At the r²SCAN level, Si substituting for Ir at the metastable form of the coincidence interface of IrAl(110) with O-terminated α-quartz SiO2(0001) (optimal segregation site, A = 1.27 nm² per solute, coincidence lattice of 10:6 surface meshes, azimuthal rotation 0°, SiO2 strained by 1.4% and -0.6%) (remark: an idealized interface, with no sites tried inside the SiO2; the partner has distorted; the clean interface may be only metastable; the host has moments that may be an artifact) shows a shortest Si–Ir interatomic distance involving the solute of 2.47 angstrom, a shortest Si–Al interatomic distance involving the solute of 2.94 angstrom, a Bader charge of the silicon solute of 0.89 e and a volume of the Voronoi polyhedron around the Si solute of 16.9 Å³.